{"compound": "tetragonal Pb4GeS5", "space_group": "No. 79", "system": "-0.8% (001) biaxial strain", "method": "DFT (r2SCAN)", "strong-absorption onset (α = 10 μm⁻¹) [eV]": 1.722, "R(589 nm) [%]": 44.11, "refractive index at a wavelength of 589 nm": 4.737, "extinction coefficient κ (λ = 589 nm)": 0.996, "refractive index at a wavelength of 193 nm": 1.036, "extinction coefficient κ (λ = 193 nm)": 1.833}
{"compound": "tetragonal Zr4N2O5", "space_group": "No. 108", "system": "+2% (110) biaxial strain, out-of-plane dimension fixed", "method": "DFT (r2SCAN)", "mean nearest-neighbour distance [angstrom]": 2.179, "minimum distance from O to its nearest neighbors [angstrom]": 2.159, "longest O bond length in the first coordination shell [angstrom]": 2.341}
{"compound": "Pt4S5Te3", "space_group": "Pm", "method": "r²SCAN+rVV10", "DOS within ~0.4 eV of E_F [states/eV per atom]": 0.244}
{"compound": "trigonal ZnHgCdS3", "space_group": "No. 156", "method": "DFT (LDA)", "elastic-constant Debye temperature T_D [K]": 195.8}